Calculated properties

crystal, space group, functional, result
TaP4S5Cl5, P-1, r2SCAN+rVV10, electron mass 17° off the [110] direction 4.4 m₀; effective mass of electrons at an angle of 15° to the normal of the ab plane 6.3 m₀; electron mass 17° off the [1−10] direction 11 m₀
monoclinic potassium thallium chromium chloride (K2Tl2CrCl6), No. 12, r2SCAN+U+rVV10, effective electron mass m*_e (∥ [101]) 1.1 m₀; electron effective mass along b 2.4 m₀; effective electron mass m*_e (∥ [10−1]) 7.1 m₀